DFT-PBEsol gives RuCuAl4 [P4/mmm] an E_form of -0.27 eV/atom. PET-OMat-S (machine-learned potential) predicts that cubic nickel antimonide (NiSb) [F-43m] has an E_form of 0.20 eV/atom. As measured, NiSb (γ, P63/mmc) has a formation enthalpy of -66.2 kJ/mol. DFT-PBE predicts that rhombohedral CuAgTa2O6 (copper silver tantalum oxide) [R32] has an E_form of -2.04 eV/atom. MS2 predicts that Sn2GeC [Cm] (remark: doubtful: it includes the strain energy of another functional's geometry) has an E_form of 0.77 eV/atom. DFT-PBEsol gives tetragonal Sr2ZrTiO6 (strontium zirconium titanium oxide) [P4/mmm] an E_form of -3.30 eV/atom. TPSS predicts that rhombohedral TaNbSi2 (tantalum niobium silicide) [R-3m] (remark: doubtful: it includes the strain energy of another functional's geometry) has an E_form of -0.12 eV/atom. DFT-PBE predicts that cubic ScGe2TaS6 [Fm-3m] has an E_form of -0.37 eV/atom. PBE+U gives rhombohedral intermetallic Er4GdAl15 [R-3m] an E_form of -0.42 eV/atom. DFT (LDA) gives trigonal Al2AsBi [P3m1] an E_form of -0.17 eV/atom. DFT-PBEsol predicts that tetragonal LiTiO2 (lithium titanium oxide) [P4/mmm] has an E_form of -2.74 eV/atom. SevenNet-0 (machine-learned potential) gives Na4Zn4AsP3 [P-43m] an E_form of -0.27 eV/atom. PET-OMAD-S (machine-learned potential) predicts that TiTa5C6 [P-3m1] has an E_form of -0.75 eV/atom. SCAN predicts that tetragonal intermetallic FeNi3AgAl3 [P4mm] (remark: doubtful: it includes the strain energy of another functional's geometry) has an E_form of -0.39 eV/atom. LAK gives Ga2Al2PSb3 [R3m] (remark: doubtful: it includes the strain energy of another functional's geometry) an E_form of -0.27 eV/atom. DFT-PBEsol predicts that tetragonal BaZr3O6 (barium zirconium oxide) [P4/mmm] has an E_form of -2.81 eV/atom. DFT-PBEsol predicts that monoclinic strontium gallate (SrGa2O4) [Cc] has an E_form of -2.28 eV/atom. PBE+D3(BJ) gives 2H-copper gallium oxide [P63/mmc] an E_form of -1.34 eV/atom. DFT-PBEsol gives monoclinic PdNi3Si4 (palladium nickel silicide) [Pm] an E_form of -0.58 eV/atom. MACE-MPA-0 (machine-learned potential) predicts that Ga5AlAs5Bi [P3m1] has an E_form of -0.29 eV/atom. MACE-MPA-0 (machine-learned potential) predicts that rhombohedral Y3AlO6 (yttrium aluminum oxide) [R3] has an E_form of -3.46 eV/atom. PET-OMAD-S (machine-learned potential) gives orthorhombic intermetallic WRe3 [Pmma] an E_form of 0.22 eV/atom. DFT-PBEsol predicts that tetragonal SnSi9 (tin silicide) [I-4m2] has an E_form of 0.06 eV/atom. PET-OMAD-S+D3(BJ) (machine-learned potential) predicts that ZnSiN2 [P3m1] has an E_form of -0.69 eV/atom. PBE+U gives orthorhombic TlFeTiO4 (thallium iron titanium oxide) [Pnma] an E_form of -2.24 eV/atom. PET-MAD-S 1.6 (machine-learned potential) gives trigonal HfMoSe3Te [P3m1] (remark: doubtful: it includes the strain energy of another functional's geometry) an E_form of -0.81 eV/atom. DFT-PBE predicts that rhombohedral intermetallic Ho2Mn15In2 [R-3m] has an E_form of 0.12 eV/atom. r²SCAN+rVV10 predicts that SnWTe4 [P3m1] has an E_form of 0.09 eV/atom. SevenNet-0 (machine-learned potential) predicts that rhombohedral RbZn2BO3H2 [R32] (remark: doubtful: it relaxed to a cell whose proportions differ from the given one's by over 8%) has an E_form of -1.30 eV/atom. DFT-r2SCAN gives rhombohedral YSc2Ga2N5 (yttrium scandium gallium nitride) [R-3m] an E_form of -1.26 eV/atom. LAK gives HfRu3AlN3 [P-6m2] (remark: doubtful: it includes the strain energy of another functional's geometry) an E_form of -0.30 eV/atom. DFT-PBEsol gives orthorhombic KLaTi2O6 (potassium lanthanum titanium oxide) [Amm2] an E_form of -3.15 eV/atom. PET-OMat-S (machine-learned potential) predicts that orthorhombic intermetallic Pt3In3Ga2 [Pmm2] has an E_form of -0.27 eV/atom.